{"compound": "clean Cu(111) surface", "system": "reaction HfCp(NMe2)3 → Hf(C5H5)(NMe2)2* + NMe2* (HfCp(NMe2)3 = (cyclopentadienyl)tris(dimethylamido)hafnium), A = 0.88 nm², P = 10 Pa", "method": "transition-state theory on r2SCAN+rVV10", "remark": "this method missed its lab check on sticking probabilities; crowded by its periodic images; the product can fall back, so it assumes a further step that takes 1 s", "log10 of the net rate per site in s⁻¹ at 150 °C, for this reaction in the absence of competing ones": -2.1, "log10 of the net rate per site in s⁻¹ at 250 °C, for this reaction in the absence of competing ones": -5.0, "log10 of the net rate per site in s⁻¹ at 350 °C, for this reaction in the absence of competing ones": -7.0, "log10 of the net rate per site in s⁻¹ at 450 °C, for this reaction in the absence of competing ones": -8.3}
{"compound": "a-Al2O3 slab with 7.2 surface OH per nm²", "system": "reaction [C4H10O3P]* + Ru(tmm)(CO)3 → [C4H10O3P]Ru(tmm)(CO)2* + CO (Ru(tmm)(CO)3 = tricarbonyl(trimethylenemethane)ruthenium) at a full inhibitor layer of butylphosphonic acid (bound by BuPO3H2 + OH* → PC4H10O3* + H2O; 5.4 per nm²), A = 1.11 nm², P = 10 Pa", "method": "transition-state theory on rev-vdW-DF2//r2SCAN+rVV10", "remark": "not checked against measurements; from a constrained structure, not a true saddle; one patch of a glass that a learned potential made; the final products' energy is unknown; the reference layer relaxed to a lower form; the slab has a lower form; with estimated vibrations", "log10 of the net rate per site in s⁻¹ at 150 °C, for this reaction in the absence of competing ones": -43.4, "log10 of the net rate per site in s⁻¹ at 250 °C, for this reaction in the absence of competing ones": -35.4, "log10 of the net rate per site in s⁻¹ at 350 °C, for this reaction in the absence of competing ones": -30.0}
{"compound": "amorphous HfO2 with 6.7 OH per nm²", "system": "reaction OH* + Hthd → thd* + H2O (Hthd = 2,2,6,6-tetramethyl-3,5-heptanedione (enol)), 2.39 nm² cell, gas at 10 Pa", "method": "transition-state theory on HSE06-D3(BJ)//r2SCAN+rVV10", "remark": "r2SCAN+rVV10 missed its lab check on sticking probabilities; no saddle was found; one patch of a glass that a learned potential made; other bonds change too; with estimated vibrations", "log10 of the net rate per site in s⁻¹ at 150 °C, for this reaction in the absence of competing ones": 4.1, "log10 of the net rate per site in s⁻¹ at 250 °C, for this reaction in the absence of competing ones": 4.2, "log10 of the net rate per site in s⁻¹ at 350 °C, for this reaction in the absence of competing ones": 4.2, "log10 of the net rate per site in s⁻¹ at 450 °C, for this reaction in the absence of competing ones": 4.2}
{"compound": "amorphous SiO2 with 4.1 OH per nm²", "system": "reaction O-H* + HfCp2Me2 → O-Hf(C5H5)2Me* + CH4 (HfCp2Me2 = bis(cyclopentadienyl)dimethylhafnium) at a full inhibitor layer of acetic acid (bound by AcOH + OH* → C2H3O2* + H2O; 3.4 per nm²), 1.45 nm² cell, gas at 10 Pa", "method": "transition-state theory on HSE06-D3(BJ)//r2SCAN+rVV10", "remark": "not checked against measurements; a spectator ligand has slipped on or left its metal; one patch of a glass that a learned potential made; the slab has a lower form; with estimated vibrations", "log10 of the net rate per site in s⁻¹ at 150 °C, for this reaction in the absence of competing ones": -13.4, "log10 of the net rate per site in s⁻¹ at 250 °C, for this reaction in the absence of competing ones": -11.2, "log10 of the net rate per site in s⁻¹ at 350 °C, for this reaction in the absence of competing ones": -9.7}
{"compound": "clean Ru(0001) surface", "system": "reaction Ru(EtCp)2 → C14H17Ru* + H* (by C-H scission; Ru(EtCp)2 = bis(ethylcyclopentadienyl)ruthenium) at a full inhibitor layer of methanethiol (bound by MeSH → CH3S* + ½ H2; 6.3 per nm²), less one molecule per cell,, A = 1.57 nm², P = 10 Pa", "method": "transition-state theory on rev-vdW-DF2//r2SCAN+rVV10", "remark": "not checked against measurements; assumes that the H is carried off; with estimated vibrations", "log10 of the net rate per site in s⁻¹ at 150 °C, for this reaction in the absence of competing ones": -6.4, "log10 of the net rate per site in s⁻¹ at 250 °C, for this reaction in the absence of competing ones": -5.5, "log10 of the net rate per site in s⁻¹ at 350 °C, for this reaction in the absence of competing ones": -4.8}
{"compound": "TiN (100), bare", "system": "reaction C5H13O2Si* → C3H7* + C2H6O2Si* at a full inhibitor layer of trimethoxy(propyl)silane (bound by Si(nPr)(OMe)3 → SiC5H13O2* + CH3O*; 1.7 per nm²), lateral cell area: 1.78 nm²", "method": "transition-state theory on rev-vdW-DF2//r2SCAN+rVV10", "remark": "r2SCAN+rVV10 missed its lab check on layers' densities and losses; an unconfirmed saddle; the product can fall back, so it assumes a further step that takes 1 s; the products may lie far above their lowest places; the saddle may be that of another motion; with estimated vibrations", "log10 of the net rate per site in s⁻¹ at 150 °C, for this reaction in the absence of competing ones": -18.1, "log10 of the net rate per site in s⁻¹ at 250 °C, for this reaction in the absence of competing ones": -14.7, "log10 of the net rate per site in s⁻¹ at 350 °C, for this reaction in the absence of competing ones": -12.3, "log10 of the net rate per site in s⁻¹ at 450 °C, for this reaction in the absence of competing ones": -10.6}
{"compound": "amorphous Si3N4 surface with 4.3 NH2 nm⁻² and 4.3 NH nm⁻²", "system": "reaction Ru(tmm)(CO)3 → Ru(tmm)(CO)2* + CO (Ru(tmm)(CO)3 = tricarbonyl(trimethylenemethane)ruthenium) at a full inhibitor layer of hexafluoroacetylacetone (enol) (bound by Hhfac + NH2* → C5HO2F6* + NH3; 1.7 per nm²), less one molecule per cell,, A = 1.16 nm², P = 10 Pa", "method": "transition-state theory on r2SCAN+rVV10", "remark": "not checked against measurements; an unconfirmed saddle; its edge-sharing tetrahedra may be unusually reactive; one patch of a glass that a learned potential made; the slab has a lower form; with estimated vibrations", "log10 of the net rate per site in s⁻¹ at 150 °C, for this reaction in the absence of competing ones": -13.9, "log10 of the net rate per site in s⁻¹ at 250 °C, for this reaction in the absence of competing ones": -11.3, "log10 of the net rate per site in s⁻¹ at 350 °C, for this reaction in the absence of competing ones": -9.5}
{"compound": "a-TiO2 slab with 4.1 surface OH per nm²", "system": "reaction OH* + BuPO3H2 → O2P(OH)Bu* + H2O (BuPO3H2 = butylphosphonic acid), A = 1.46 nm², P = 10 Pa", "method": "transition-state theory on ωB97M-V//r2SCAN+rVV10", "remark": "r2SCAN+rVV10 missed its lab check on sticking probabilities; an upper limit; no saddle was found; one patch of a glass that a learned potential made; other bonds change too; the path is probably at a poor site; with estimated vibrations", "log10 of the net rate per site in s⁻¹ at 150 °C, for this reaction in the absence of competing ones": 4.3, "log10 of the net rate per site in s⁻¹ at 250 °C, for this reaction in the absence of competing ones": 4.3, "log10 of the net rate per site in s⁻¹ at 350 °C, for this reaction in the absence of competing ones": 4.3, "log10 of the net rate per site in s⁻¹ at 450 °C, for this reaction in the absence of competing ones": 4.2}
{"compound": "clean W(110) surface", "system": "reaction Hf(MeCp)2Me2 → C14H19Hf* + H* (by C-H scission; Hf(MeCp)2Me2 = dimethylbis(methylcyclopentadienyl)hafnium) at a full inhibitor layer of aniline (bound by aniline → C6H6N* + ½ H2; 2.0 per nm²), A = 1.48 nm², P = 10 Pa", "method": "transition-state theory on r2SCAN+rVV10", "remark": "not checked against measurements; an unconfirmed saddle; assumes that the H is carried off; with estimated vibrations", "log10 of the net rate per site in s⁻¹ at 150 °C, for this reaction in the absence of competing ones": 3.0, "log10 of the net rate per site in s⁻¹ at 250 °C, for this reaction in the absence of competing ones": 1.8, "log10 of the net rate per site in s⁻¹ at 350 °C, for this reaction in the absence of competing ones": 1.0}
{"compound": "NiAl (110), bare", "system": "reaction [C6H6N]* + HfCl4 → Cl* + [C6H6N]HfCl3 at a full inhibitor layer of aniline (bound by aniline → C6H6N* + ½ H2; 4.3 per nm²), A = 0.92 nm², P = 10 Pa", "method": "transition-state theory on optB88-vdW//r2SCAN+rVV10", "remark": "not checked against measurements; a lower path may exist; from a constrained structure, not a true saddle; with estimated vibrations", "log10 of the net rate per site in s⁻¹ at 150 °C, for this reaction in the absence of competing ones": -19.6, "log10 of the net rate per site in s⁻¹ at 250 °C, for this reaction in the absence of competing ones": -15.9, "log10 of the net rate per site in s⁻¹ at 350 °C, for this reaction in the absence of competing ones": -13.3}
{"compound": "Si(100)-(2×1) with H-Si-Si-H surface dimers (one H per dimer atom)", "system": "reaction Si-H* + aniline → Si-NHPh* + H2, A = 1.18 nm², P = 10 Pa", "method": "transition-state theory on HSE06-D3(BJ)//r2SCAN+rVV10", "remark": "r2SCAN+rVV10 missed its lab check on sticking probabilities; a lower path may exist; with estimated vibrations", "log10 of the net rate per site in s⁻¹ at 150 °C, for this reaction in the absence of competing ones": -15.1, "log10 of the net rate per site in s⁻¹ at 250 °C, for this reaction in the absence of competing ones": -12.3, "log10 of the net rate per site in s⁻¹ at 350 °C, for this reaction in the absence of competing ones": -10.5, "log10 of the net rate per site in s⁻¹ at 450 °C, for this reaction in the absence of competing ones": -9.1}
{"compound": "clean Mo(110) surface", "system": "reaction [C4H10O3P]* + Mo(PhEt)2 → [C4H10O3P]Mo(PhEt)* + PhEt (Mo(PhEt)2 = bis(ethylbenzene)molybdenum) at a full inhibitor layer of butylphosphonic acid (bound by BuPO3H2 → PC4H10O3* + ½ H2; 5.9 per nm²), A = 1.54 nm², P = 10 Pa", "method": "transition-state theory on optB88-vdW//r2SCAN+rVV10", "remark": "not checked against measurements; a structure isn't fully relaxed; from a constrained structure, not a true saddle; the final products' energy is unknown; with estimated vibrations", "log10 of the net rate per site in s⁻¹ at 150 °C, for this reaction in the absence of competing ones": -79.1, "log10 of the net rate per site in s⁻¹ at 250 °C, for this reaction in the absence of competing ones": -64.4, "log10 of the net rate per site in s⁻¹ at 350 °C, for this reaction in the absence of competing ones": -54.4}